Computed values

| formula | system | method | remark | nuclear quadrupole coupling constant C_Q of ⁷¹Ga [MHz] |
|---|---|---|---|---|
| amorphous InGaZnO4 of low density (4.75 g/cm³) | Ga atom (bonded to 4 O; 3.25 Å from the defect) at an O vacancy holding two H (charge +2; as one H on metal and a hydroxyl; the missing O was bonded to 2 In, 1 Ga and 1 Zn; nearest metals Zn at 2.0 Å, Ga at 2.1 Å, In at 2.6 Å, In at 2.7 Å and Ga at 3.3 Å) | LAK on r2SCAN geometries | such values missed their lab check; a learned potential made the glass | -17.9 |